Task: estimate the HSE06 on r2SCAN geometries result for an In atom (neighbours O at 2.05, 2.06, 2.08 and 2.09 Å; nearest metal In at 3.21 Å; 2.26 Å from the defect) at an O vacancy (charge +1; the missing O was bonded to 1 In, 1 Ga and 1 Zn; nearest metals Ga at 1.7 Å, Zn at 1.9 Å, In at 2.3 Å, Ga at 2.8 Å and Ga at 3.3 Å) in amorphous InGaZnO4 of low density (5.53 g/cm³) (remark: not checked against measurements; a learned potential made the glass; this method's Ga and In couplings were 30 to 70% too small in two measured radicals; the isotropic part lacks core polarization; this form is never the stable one in HSE06).
Answer: ¹¹⁵In Fermi contact hyperfine coupling 157 MHz, ¹¹⁵In hyperfine interaction along the principal axis of weakest coupling 148 MHz, principal hyperfine parameter A$_{ii}$ of ¹¹⁵In (second largest in magnitude) 149 MHz and ¹¹⁵In hyperfine interaction along the principal axis of strongest coupling 175 MHz